Computed values

Calculations on T-YTaO$_4$ in I4$_1$/a with PBEsol yield a m$_e$* of 1.78 m_e.
With mBJ, we obtain for Ru$_2$P$_2$SeS in Pc (SL with (m, n) = (2, 2)) a m$_e$* of 1.25 m_e.
With r2SCAN, we obtain for Li$_2$SiS$_3$ in Cc a m$_e$* of 0.48 m_e.
With r2SCAN, we obtain for Cs2KCu3AsP in R3m (remark: doubtful) a m$_e$* of 0.75 m_e.
Calculations on K6OS2 in P-3m1 with mTASK yield a m$_e$* of 0.62 m_e.
Calculations on Y$_2$CS in R3m with PBEsol (remark: doubtful: the gap is so narrow that the bands may be inverted) yield a m$_e$* of 0.16 m_e.
With LDA, we obtain for Cd$_2$SiGeN$_4$ in P222$_1$ (SL with (m, n) = (2, 2)) a m$_e$* of 0.22 m_e.
Calculations on RbScSeS in Pm (SL with (m, n) = (1, 1)) with revTPSS yield a m$_e$* of 0.73 m_e.
With mBJ, we obtain for MgYCuAsP in P3m1 (SL with (m, n) = (1, 1)) a m$_e$* of 0.61 m_e.
Calculations on MgCdHg$_2$Se$_4$ in Pmm2 with vdW-DF-C09 (remark: doubtful: the gap is so narrow that the bands may be inverted) yield a m$_e$* of 0.03 m_e.
With PBEsol, we obtain for TlRbLi2Se2 in P4mm a m$_e$* of 0.61 m_e.
Calculations on Sc$_2$SeSF$_2$ in P2$_1$/m (SL with (m, n) = (4, 4)) with HISS+SOC yield a m$_e$* of 0.44 m_e.